Computed values

r2SCAN+D3(BJ) gives Hf5S3Se5Te2 (P3m1) (+3% biaxial strain in the (0001) plane) a lowest q = 0 optical phonon frequency ν_opt (minus sign if imaginary) of 11.56 cm⁻¹.
HSE06 hybrid DFT predicts that Mg4P2O (I4/mmm) has a lowest q = 0 optical phonon frequency ν_opt (minus sign if imaginary) of 119.7 cm⁻¹.
r2SCAN meta-GGA predicts that Mg2Hg3Zn3Te8 (P3m1) has a lowest q = 0 optical phonon frequency ν_opt (minus sign if imaginary) of 13.93 cm⁻¹, a direction-averaged lattice contribution to the thermal conductivity at room temperature of 1.480 W/(m K), a κL perpendicular to c at room temperature of 1.815 W/(m K) and an orientation-averaged phonon thermal conductivity at room temperature for isotopically pure material of 1.508 W/(m K).
HSE06 hybrid DFT gives HfTiNb2Ge2 (I4mm) a lowest q = 0 optical phonon frequency ν_opt (minus sign if imaginary) of 104.0 cm⁻¹.
PET-OMat-S (machine-learned potential) predicts that BeCd4SSe4 (Imm2) has a lowest q = 0 optical phonon frequency ν_opt (minus sign if imaginary) of 34.30 cm⁻¹.
DFT (PBEsol) gives HfSn2 (Cmcm) (-2.25% biaxial strain in the (001) plane, other dimensions held) a lowest q = 0 optical phonon frequency ν_opt (minus sign if imaginary) of 68.37 cm⁻¹.
DFT (PBEsol) gives ZnMoO4 (P2/c) (-1.5% biaxial strain in the (100) plane) a lowest q = 0 optical phonon frequency ν_opt (minus sign if imaginary) of 98.06 cm⁻¹.
PET-OMat-S (machine-learned potential) predicts that NiAuIn2 (P-3m1) has a lowest q = 0 optical phonon frequency ν_opt (minus sign if imaginary) of 91.47 cm⁻¹.
r2SCAN+D3(BJ)-ATM predicts that RbKAuBi (Ama2) has a lowest q = 0 optical phonon frequency ν_opt (minus sign if imaginary) of 26.74 cm⁻¹, a mean electronic dielectric constant ε∞ of 7.670 and a long-wavelength index of refraction (isotropic average) of 2.769.
r2SCAN meta-GGA predicts that BaScGeF (P4/nmm) (-1% biaxial strain in the (110) plane) has a lowest q = 0 optical phonon frequency ν_opt (minus sign if imaginary) of 53.18 cm⁻¹.
DFT (PBEsol) predicts that InAl3N3P (Pm) has a lowest q = 0 optical phonon frequency ν_opt (minus sign if imaginary) of 102.8 cm⁻¹.
DFT (PBEsol) predicts that Mg3TiIr4 (P4/mmm) has a lowest q = 0 optical phonon frequency ν_opt (minus sign if imaginary) of 86.74 cm⁻¹, a phonon-limited in-plane resistivity ρab at room temperature of 5.549 μΩ cm, a phonon-limited resistivity along the c axis at room temperature of 4.850 μΩ cm, an e-ph coupling constant of 0.173 and an electron MFP at room temperature of 22.50 nm.
MACE-MPA-0 (machine-learned potential) predicts that Ni2AuSn2 (P3m1) (at 6 GPa) has a lowest q = 0 optical phonon frequency ν_opt (minus sign if imaginary) of 81.31 cm⁻¹.
HSE06 hybrid DFT predicts that LaAg2Al2 (I4/mmm) (at 6 GPa) has a lowest q = 0 optical phonon frequency ν_opt (minus sign if imaginary) of 67.47 cm⁻¹.
vdW-DF-C09 gives CsNaHgS2 (I-4m2) a lowest q = 0 optical phonon frequency ν_opt (minus sign if imaginary) of 53.63 cm⁻¹.
r2SCAN meta-GGA gives ScAl2GaN4 (Pmm2) a lowest q = 0 optical phonon frequency ν_opt (minus sign if imaginary) of 156.6 cm⁻¹, a mean electronic dielectric constant ε∞ of 5.175 and a long-wavelength index of refraction (isotropic average) of 2.275.
DFT (PBEsol) predicts that BeCd4Se3Te2 (Imm2) (at 2 GPa) has a lowest q = 0 optical phonon frequency ν_opt (minus sign if imaginary) of 22.62 cm⁻¹.
rev-vdW-DF2 gives AsSeCl (P21/m) a lowest q = 0 optical phonon frequency ν_opt (minus sign if imaginary) of 66.32 cm⁻¹.
r2SCAN meta-GGA gives SrRh2B2N (I4/mmm) (at 2.5 GPa) a lowest q = 0 optical phonon frequency ν_opt (minus sign if imaginary) of 129.9 cm⁻¹.
SOGGA predicts that Cu2HgSiSTe2Se (Cm) (+1.2% shear strain between [001] and [010]) has a lowest q = 0 optical phonon frequency ν_opt (minus sign if imaginary) of 20.47 cm⁻¹.
SevenNet-0 (machine-learned potential) gives Ga2ZnGeO6 (R3) a lowest q = 0 optical phonon frequency ν_opt (minus sign if imaginary) of 101.4 cm⁻¹.
DFT (PBEsol) predicts that MgAg2Al2 (C2/m) has a lowest q = 0 optical phonon frequency ν_opt (minus sign if imaginary) of 69.08 cm⁻¹.
HSE06 hybrid DFT gives Ag2Ga2SeSTe2 (C2) (+1% biaxial strain in the (001) plane) a lowest q = 0 optical phonon frequency ν_opt (minus sign if imaginary) of 29.75 cm⁻¹.
r2SCAN+rVV10 gives HfS2 (R-3m) a lowest q = 0 optical phonon frequency ν_opt (minus sign if imaginary) of 156.3 cm⁻¹.